DFT results

r²SCAN run on orthorhombic Li5 N4 Re1 in Pmmn finished: Pugh's ratio B/G = 1.54, longitudinal elastic wave velocity (vl) = 5.77 km s⁻¹, transverse acoustic velocity = 3.40 km s⁻¹, mean sound velocity vm = 3.77 km s⁻¹, Debye temp. = 509 K, κ_min = 1.4 W/m·K
r2SCAN+rVV10 run on orthorhombic C5H4CuN3O in Pnma finished: electron effective mass = 5.70 mₑ
r²SCAN run on monoclinic C1 S2 Sc6 Se3 in C2/m finished: principal EFG component Vzz at the C site = 0.07 ×10²¹ V/m², asymmetry parameter η of the C EFG tensor = 0.13, principal EFG component Vzz at the S site = -1.38 ×10²¹ V/m², asymmetry parameter η of the S EFG tensor = 0.03, magnitude of the S quadrupole coupling constant = 2.32 MHz, highest-frequency S NQR line = 1.16 MHz
r²SCAN run on orthorhombic K1 P1 Pb1 S4 in Pnma finished: bandgap (r2SCAN, SOC not included) = 2.72 eV